Computed values

indium gallium zinc oxide [P2/m], (Li(Zn)–N(O)) defect complex, Ga and Zn ordered in rows, charge +3, spin 1/2, on the O site with 2 Ga and 2 Zn at a mean 1.99 Å, about C1 symmetry, nucleus: O with 1 N at 1.38 Å and 2 Ga at 2.00 to 2.11 Å, 1.38 Å from the atom with the most spin by PBEsol on HSE06 geometries → isotropic ¹⁷O hyperfine coupling a -4.55 MHz, axial ¹⁷O hyperfine coupling b (A∥ = a + 2b) -20.2 MHz, quadrupole coupling eQVzz/h of ¹⁷O -11.1 MHz, net spin on the atom (in its Voronoi cell) 0.114 electrons
cubic diindium trioxide, Ni(In) defect, charge -1, spin 1, on the In site with 6 O at a mean 2.18 Å, about S6 symmetry, nucleus: O with 3 In at 2.11 to 2.19 Å and 1 Ni at 2.15 Å, 2.15 Å from the atom with the most spin, mean of 6 alike by DD-PBE0 on HSE06 geometries → isotropic ¹⁷O hyperfine coupling a -18.1 MHz, axial ¹⁷O hyperfine coupling b (A∥ = a + 2b) -3.81 MHz, quadrupole coupling eQVzz/h of ¹⁷O 1.44 MHz, net spin on the atom (in its Voronoi cell) 0.036 electrons
zircon-type hafnium(IV) silicate, N(O) defect, charge 0, spin 1/2, about Cs symmetry, nucleus: O with 1 Si at 1.63 Å and 2 Hf at 2.11 to 2.26 Å, 3.04 Å from the atom with the most spin, mean of 2 alike by PBEsol on HSE06 geometries → isotropic ¹⁷O hyperfine coupling a -1.28 MHz, axial ¹⁷O hyperfine coupling b (A∥ = a + 2b) -2.01 MHz, quadrupole coupling eQVzz/h of ¹⁷O -2.47 MHz, net spin on the atom (in its Voronoi cell) 0.012 electrons
alpha-Al2O3 [R-3c], Ge on Al's site next to a vacancy of O, charge -2, spin 1/2, about C1 symmetry, nucleus: O with 3 Al at 1.77 to 1.85 Å, 2.41 Å from the atom with the most spin by r2SCAN on HSE06 geometries (remark: in a test radical the isotropic part was over 25% off the all-electron value) → isotropic ¹⁷O hyperfine coupling a -93.6 MHz, axial ¹⁷O hyperfine coupling b (A∥ = a + 2b) -14.2 MHz